monoclinic ordered SrI0.25Cl1.75 in #6 was studied in LDA, where its mean distance d_avg of the 9 nearest atoms from the Sr site equals 3.066 angstrom.